Simulation summary

Compound & Space group & System & Method & Result \\
\hline
BAl3N2P2 & P3m1, no. 156 & - & HSE06 & average DOS within approximately ±0.2 eV of the Fermi level 0.066 states/eV per atom \\
CaSbO2Cl & P21/m, no. 11 & (001) biaxial strain, ε = +1% & GW (G0W0 from HSE06) & computed band gap 5.5 eV \\